We ran r²SCAN+rVV10 on Ta3CSe3 (space group R-3) and found that its nearest neighbours (Ta–C) is 2.22 Å and its nearest neighbours (Ta–Se) is 2.51 Å.